Calculated properties

Calculations on barium pyroarsenate (space group Imma, orthorhombic) with EV93 yield a CBM effective mass of 0.34 m₀.
Calculations on CuGePAs (space group R3m) with DFT-PBEsol yield a bulk resistivity at room temperature of 32.2 μΩ cm.
Calculations on Cd$_2$HgSTe$_2$ (space group P3m1, trigonal) with MS-PBEl yield a volume of 32.1 A^3/atom.
Calculations on TiSnPtS$_6$ (space group P3m1, trigonal) with rVV10 yield a volume of 21.0 A^3/atom.
With HSE12, we obtain for LaYO$_2$H$_2$ (space group P-4m2, tetragonal) (superlattice period 2 + 2) a volume of 13.5 A^3/atom.
Calculations on Al4NAs2P (space group R3m) with hybrid DFT (HSE06) yield a CBM effective mass of 0.17 m₀.
Calculations on tetragonal VIr (-0.5% isotropic strain within the (100) plane) with DFT-PBEsol yield a D(E) averaged from about 0.2 eV below to about 0.2 eV above E$_F$ of 1.065 states/eV per atom, a ⟨v$_F$⟩ of 4.537 10⁵ m/s, a strain-induced change in total energy of 1.214 meV atom⁻¹ and an average in-plane normal stress (+ tensile, − compressive) of -3.062 GPa.
With DFT-PBEsol, we obtain for TaW4 (space group I4/mmm) a volume of 16.0 A^3/atom.
Calculations on BaZnAlSi$_2$ (space group I-4m2, tetragonal) with WC yield a D(E) averaged from about 0.2 eV below to about 0.2 eV above E$_F$ of 0.410 states/eV per atom.
Calculations on InAlO$_3$ (space group Pmn2$_1$, orthorhombic) with SevenNet-0 (machine-learned potential) yield a volume of 17.3 A^3/atom.
Calculations on Zr$_8$AgAuGa$_2$ (space group P422, tetragonal) with hybrid DFT (HSE06) yield a volume of 20.8 A^3/atom.
With DFT (r2SCAN), we obtain for TaVMoRu (space group P4mm, tetragonal) a heat of formation of -0.31 eV atom⁻¹.
With DFT (r2SCAN), we obtain for BeCdSn2As4 (space group I-4) a lowest optical phonon frequency at Γ (imaginary shown as negative) of 63.27 cm-1, a κ$_l$,avg (300 K) of 12.33 W/mK, a κ$_{ph}$(300 K) perpendicular to the c axis of 12.85 W/mK, a κ$_L$,c(300 K) of 11.30 W/mK and a mean κ$_{lat}$ of the monoisotopic crystal at T = 300 K of 12.84 W/mK.
With r2SCAN+D3(BJ)-ATM, we obtain for silver aluminium diselenide (space group P-4m2, tetragonal) a heat of formation of -0.69 eV atom⁻¹.
With DFT (r2SCAN), we obtain for two-layer pseudowollastonite (monocalcium silicate) (space group C2/c, monoclinic) (remark: without LO-TO splitting) an ω$_{max}$(Γ) of 1172 cm-1.
Calculations on ordered HgSe$_{0.25}$Te$_{0.75}$ (space group P-4m2, tetragonal) with DFT (LDA) (remark: without LO-TO splitting) yield an ω$_{max}$(Γ) of 157 cm-1.